Calculated properties

When Rb3Au3Sb2 (space group R-3m) ([0001] axis strained uniaxially by -2.25%) is calculated with PBEsol+D3(BJ), the CBM effective mass is 0.16 mₑ.